{"formula": "ordered Ta0.5Nb0.5SiP", "sg": "P4mm", "case": "S_{P} (next to 4 Nb, 4 P and 1 Ta), sublattice concentration 1/16", "xc": "TM", "remark": "doubtful: it includes the strain energy of another functional's geometry", "substitution energy [eV]": -0.1}
{"formula": "Al2S3", "sg": "C2/m", "case": "(100) surface, 7.4 Å film", "xc": "LDA", "surface energy [J/m2]": 0.4}